DFT results

NdHO(201) slab in P4/nmm, #129, H3O3 termination above HO / r2SCAN (remark: 4f levels left out) / tensile surface stress τ averaged over in-plane directions: 1.2 N/m
LaPdIn2(010) slab in Cmcm, #63, La termination above 2 In / r2SCAN / tensile surface stress τ averaged over in-plane directions: 0.4 N/m
Ti6Ge5(110) slab in Ibam, #72, Ge termination above Ge and Ge / r2SCAN / tensile surface stress τ averaged over in-plane directions: 2.7 N/m
TlGdTe2 in R-3m, (0001) surface, ending in half a plane of Tl over Te / r2SCAN+rVV10 / tensile surface stress τ averaged over in-plane directions: 0.2 N/m
ZrVGe(103) slab in I4/mmm, #139, a half layer of V termination above Ge / r2SCAN / tensile surface stress τ averaged over in-plane directions: 1.6 N/m
Ba3Au2In4(001) slab in C2/m, #12, Ba termination above In / r2SCAN / tensile surface stress τ averaged over in-plane directions: 0.8 N/m
Gd2AlGe2(100) slab in C2/c, #15, Gd termination above Ge / r2SCAN / tensile surface stress τ averaged over in-plane directions: 2.0 N/m
Mg4Ag2In5(10-1) slab in P2/m, #10, In termination above Mg / r2SCAN / tensile surface stress τ averaged over in-plane directions: 1.3 N/m
SrRu2Zn2B(101) slab in P4/mmm, #123, a half layer of RuB termination above Zn / r2SCAN / tensile surface stress τ averaged over in-plane directions: 1.1 N/m
τ-boride Nb2Co21B6(111) slab, 3 Co termination above 3 Co and 3 B / r2SCAN / tensile surface stress τ averaged over in-plane directions: 2.3 N/m
Co2B(111) slab in Fddd, #70, Co termination above 2 Co / r2SCAN / tensile surface stress τ averaged over in-plane directions: 2.0 N/m
LaRu2RhB2(001) slab in Cmmm, #65, a half layer of LaB2 termination above Ru2Rh / r2SCAN / tensile surface stress τ averaged over in-plane directions: -0.3 N/m